Simulation summary

1. Cr2La3N6 (No. 139), compare: mixture: PBEsol against the same mixture relaxed again PBEsol decomposition energy ΔE_decomp (compound minus competing-phase mixture) 14 meV atom⁻¹
2. Pt3Sn2 (Cmcm), compare: mixture: PBEsol against the same mixture relaxed again PBEsol decomposition energy ΔE_decomp (compound minus competing-phase mixture) 40 meV atom⁻¹
3. BiFMg16O31Si7 (No. 160), compare: mixture: PBEsol against the same mixture relaxed again PBEsol decomposition energy ΔE_decomp (compound minus competing-phase mixture) 72 meV atom⁻¹
4. Al2BeO6Si (No. 33), compare: mixture: PBEsol against the same mixture relaxed again PBEsol decomposition energy ΔE_decomp (compound minus competing-phase mixture) 25 meV atom⁻¹
5. AgLa6Sb5 (No. 12), compare: mixture: PBEsol against the same mixture relaxed again PBEsol decomposition energy ΔE_decomp (compound minus competing-phase mixture) 54 meV atom⁻¹
6. nickel monophosphide (No. 61), compare: mixture: PBEsol against the same mixture relaxed again PBEsol decomposition energy ΔE_decomp (compound minus competing-phase mixture) 19 meV atom⁻¹
7. AuHf13O42Zn14 (No. 1), compare: mixture: PBEsol against the same mixture relaxed again PBEsol decomposition energy ΔE_decomp (compound minus competing-phase mixture) 93 meV atom⁻¹
8. O3TeTh2 (No. 129), compare: mixture: PBEsol against the same mixture relaxed again PBEsol decomposition energy ΔE_decomp (compound minus competing-phase mixture) 13 meV atom⁻¹
9. InLuPt2 (No. 194), compare: mixture: PBEsol against the same mixture relaxed again PBEsol decomposition energy ΔE_decomp (compound minus competing-phase mixture) -14 meV atom⁻¹
10. antiperovskite AlCLa3, compare: mixture: PBEsol against the same mixture PBEsol decomposition energy ΔE_decomp (compound minus competing-phase mixture) 76 meV atom⁻¹
11. Ba8Hf3O24ScTa4 (No. 221), compare: mixture: PBEsol against the same mixture relaxed again PBEsol decomposition energy ΔE_decomp (compound minus competing-phase mixture) 7 meV atom⁻¹
12. Ta7PtB8 (Pmmn), compare: mixture: PBEsol against the same mixture PBEsol decomposition energy ΔE_decomp (compound minus competing-phase mixture) 7 meV atom⁻¹
13. As4Ge3Pt7Ti6 (No. 146), compare: mixture: PBEsol against the same mixture relaxed again PBEsol decomposition energy ΔE_decomp (compound minus competing-phase mixture) 82 meV atom⁻¹
14. Ge2Ho3Ni6 (No. 229), compare: mixture: PBEsol against the same mixture PBEsol decomposition energy ΔE_decomp (compound minus competing-phase mixture) 5 meV atom⁻¹
15. Ba7Ca8O16Sn (No. 31), compare: mixture: PBEsol against the same mixture relaxed again PBEsol decomposition energy ΔE_decomp (compound minus competing-phase mixture) 75 meV atom⁻¹
16. LiMg6Y (No. 215), compare: mixture: PBEsol against the same mixture relaxed again PBEsol decomposition energy ΔE_decomp (compound minus competing-phase mixture) 50 meV atom⁻¹